First-principles data

Crystal & Symmetry & Functional & Computed E_g^dir [eV] \\
\hline
Al3O4F & R-3 & HSE06 & 8.26 \\